[rigid-ion Morse (force field)] cubic BST50 (BaSrTi2O6) (Fm-3m): atomic volume = 12.5 Å3/atom
[HSE06] tetragonal Ta-Ni-Al compound TaNi2Al3 (110) surface (P4/mmm), 4.0 Å thick film (remark: doubtful): D(E) averaged from about 0.2 eV below to about 0.2 eV above EF = 0.360 states/eV per atom
[LDA] scheelite-type barium tungstate, substitutional rubidium on the barium site, 1 of 4 replaced: total spin moment ms of the cell = 0.987 μ_B, maximum site-projected spin moment = 0.087 μ_B
[HSE06] tetragonal Ag-Al compound Ag4Al3 (I4mm), substitutional silicon on the aluminum site (site 1 of 3), 1 of 15 replaced: substitutional energy = 0.69 eV
[r2SCAN] cubic Gd-Au-In compound GdAu2In (110) surface (Fm-3m), 4.9 Å thick film (remark: doubtful: it includes the strain energy of another functional's geometry): specific surface energy = 0.93 J m-2
[OFR2] trigonal Hf5S3Se5Te2 (P3m1), neutral selenium self-interstitial, supercell size: 45 atoms, reference: pure elements (remark: doubtful: it includes the strain energy of another functional's geometry): formation energy = 1.50 eV
[r2SCAN] Cs4Bi2O5 (Cm): formation enthalpy = -1.48 eV/atom
[HISS] Cr3B2 (P4/mbm): D(E) averaged from about 0.4 eV below to about 0.4 eV above EF = 0.421 states/eV per atom
[rev-vdW-DF2] PdSeICl (P-1): electron effective mass m* = 0.44 m₀
[HSE06] trigonal sodium strontium oxide Na2SrO2 (11-20) surface (P-3m1), 7.5 Å thick film: computed band-gap energy = 2.99 eV
[GAM] double perovskite Ba2InSbO6: computed widest band gap in the vicinity of the Fermi level = 1.053 eV, computed energy gap between occupied and unoccupied states = 1.053 eV
[MACE-MPA-0 (machine-learned potential)] rhombohedral nickel selenide Ni2Se3 (R-3): atomic volume = 17.8 Å3/atom